Compound	Symmetry	Functional	Result
orthorhombic Ag$_2$FeGeSe$_4$	Pmn2$_1$, #31	r2SCAN	occupation n_4p per Ge atom 2.2; occupation n_4p per Se atom 4.7; occupied Se 4p band center relative to the valence band maximum -3.27 eV
triclinic BaSr$_3$Bi$_4$O$_{12}$	P1, #1	r2SCAN	occupation n_5p per Ba atom 5.9; occupied Ba 5p band center relative to the valence band maximum -11.57 eV; occupation n_6s per Bi atom 1.4; occupied Bi 6s band center relative to the valence band maximum -8.95 eV; occupation n_6p per Bi atom 1.2; occupied Bi 6p band center relative to the valence band maximum -4.53 eV
orthorhombic ZrRh$_6$Al$_5$	Cmmm, #65	r2SCAN	occupation n_4d per Zr atom 2.9; band center ε_4d − E$_F$ of occupied Zr states -3.89 eV; occupation n_4d per Rh atom 8.5; band center ε_4d − E$_F$ of occupied Rh states -3.45 eV; occupation n_3p per Al atom 2.1; band center ε_3p − E$_F$ of occupied Al states -4.49 eV
monoclinic C$_7$H$_7$Br$_2$N	P2$_1$/c, #14	r²SCAN+rVV10	occupation n_4p per Br atom 5.1; occupied Br 4p band center relative to the valence band maximum -1.46 eV
tetragonal In$_3$Bi	I4/mmm, #139	r²SCAN+rVV10	occupation n_5s per In atom 1.4; band center ε_5s − E$_F$ of occupied In states -4.45 eV; occupation n_5p per In atom 1.6; band center ε_5p − E$_F$ of occupied In states -3.77 eV; occupation n_6s per Bi atom 1.8; band center ε_6s − E$_F$ of occupied Bi states -10.61 eV
monoclinic Cs$_3$YAc$_2$S$_6$	C2/m, #12	r²SCAN+rVV10	occupation n_3p per S atom 4.9; occupied S 3p band center relative to the valence band maximum -0.93 eV
orthorhombic VMo$_5$	Cmmm, #65	r2SCAN	occupation n_3d per V atom 3.8; band center ε_3d − E$_F$ of occupied V states -1.93 eV; occupation n_4d per Mo atom 5.2; band center ε_4d − E$_F$ of occupied Mo states -2.78 eV
tetragonal KBC$_4$N$_4$	I4$_1$/a, #88	r2SCAN	occupation n_3p per K atom 6.0; occupied K 3p band center relative to the valence band maximum -9.52 eV; occupation n_2p per B atom 2.3; occupied B 2p band center relative to the valence band maximum -4.58 eV; occupation n_2p per C atom 2.5; occupied C 2p band center relative to the valence band maximum -1.87 eV
orthorhombic La$_3$Ni$_6$Sb$_5$	Pmmn, #59	r2SCAN	occupation n_5s per Sb atom 1.5; band center ε_5s − E$_F$ of occupied Sb states -9.94 eV; occupation n_5p per Sb atom 3.6; band center ε_5p − E$_F$ of occupied Sb states -3.43 eV
tetragonal La$_8$Si$_5$Sb	I$\bar{4}$, #82	r2SCAN	occupation n_5s per Sb atom 1.5; band center ε_5s − E$_F$ of occupied Sb states -9.33 eV; occupation n_5p per Sb atom 3.6; band center ε_5p − E$_F$ of occupied Sb states -2.57 eV
orthorhombic La$_3$Ni$_9$Si$_2$	Immm, #71	r2SCAN	occupation n_5d per La atom 2.3; band center ε_5d − E$_F$ of occupied La states -2.69 eV; occupation n_4f per La atom 0.2; band center ε_4f − E$_F$ of occupied La states -1.86 eV; occupation n_3d per Ni atom 8.9; band center ε_3d − E$_F$ of occupied Ni states -1.98 eV
Sr2LaIn2Sb4	C2/m	r²SCAN+rVV10	occupation n_5d per La atom 2.1; occupation n_4f per La atom 0.2; band center ε_4f − E$_F$ of occupied La states -1.73 eV; occupation n_5s per In atom 1.2; band center ε_5s − E$_F$ of occupied In states -6.14 eV; occupation n_5p per In atom 1.8
tetragonal TiV$_2$N	P4/nmm, #129	r2SCAN	occupation n_3d per Ti atom 2.6; band center ε_3d − E$_F$ of occupied Ti states -3.29 eV; occupation n_3d per V atom 3.9; band center ε_3d − E$_F$ of occupied V states -1.62 eV; occupation n_2p per N atom 4.2; band center ε_2p − E$_F$ of occupied N states -5.57 eV
Sc2MgIn	Cmcm	r2SCAN	occupation n_3d per Sc atom 1.9; band center ε_3d − E$_F$ of occupied Sc states -1.24 eV; occupation n_5s per In atom 1.3; band center ε_5s − E$_F$ of occupied In states -5.90 eV; occupation n_5p per In atom 3.1; band center ε_5p − E$_F$ of occupied In states -2.09 eV
K4AuBi	C2/c	r2SCAN	occupation n_3p per K atom 6.0; occupied K 3p band center relative to the valence band maximum -15.02 eV; occupation n_5d per Au atom 9.9; occupied Au 5d band center relative to the valence band maximum -3.51 eV; occupation n_6s per Bi atom 1.8; occupied Bi 6s band center relative to the valence band maximum -9.13 eV
orthorhombic Sc$_3$Cu$_6$Ga$_5$	Immm, #71	r2SCAN	occupation n_4p per Ga atom 2.7; band center ε_4p − E$_F$ of occupied Ga states -3.08 eV